Calculated properties

With r²SCAN ΔSCF on r²SCAN+rVV10 geometries, we obtain for a surface Mg atom (bonded to 5 O, and to O of the adsorbate; 0.1 Å above the adsorbate-free surface's top heavy atom; one of 2 alike) beside reacted acetylacetone (enol) (split into C5H7O2 (on Mg) and H (on O)) on pristine MgO (100) facet (coverage 0.71 × 10¹⁴ cm⁻²) (remark: other products may be lower) a Mg 2p3/2 relative binding energy (substrate line set to zero) of 0.53 eV, a ΔBE_initial(Mg 2p3/2) vs. substrate peak of 0.34 eV and a final-state contribution to the Mg 2p3/2 core-level shift relative to the substrate peak of 0.19 eV.